cubic Ga6Sr4O12Te [I-43m] by r2SCAN -> energy of formation -2.39 eV/atom
trigonal WInAlO6 [P312] by r2SCAN -> energy of formation -2.36 eV/atom